| crystal | case | method | remark | maximum restoring force on the departing fragment [eV/Å] | height gained by the departing fragment at the maximum pull-back force [Å] |
|---|---|---|---|---|---|
| a-HfO2 carrying 6.7 OH nm⁻², 1.7 nm⁻² of which were then replaced by Cl | recoil ejection of HfCl from the surface, outward-normal kick to the whole HfCl group incl. shared ligands, 6 Hf-O and 1 Cl-Hf bonds to the surface, Hf 3.57 Å below the highest atom, 1.19 nm² cell, 0 K, one trajectory, 13.71 eV recoil, departing fragment = kicked atoms plus ligands that stayed on them, minus any that broke away | r2SCAN molecular dynamics | may be off, as the trajectory didn't conserve energy well; a learned potential made the glass | 7.76 | 0.69 |